DFT results

r2SCAN+U predicts that Mn2O7Rh2 (space group Fd-3m, No. 227) has an electrons per atom (filled shells, Mn 3d) of 5.0, a band centre from the Fermi level (filled shells, Mn 3d) of -3.30 eV, an electrons per atom (filled shells, Rh 4d) of 6.8, a band centre from the Fermi level (filled shells, Rh 4d) of -3.50 eV, an electrons per atom (filled shells, O 2p) of 4.9 and a band centre from the Fermi level (filled shells, O 2p) of -3.76 eV.
DFT (r2SCAN) gives Ag2AlMg2 (space group C2/c, No. 15) a formation energy of -0.13 eV/atom.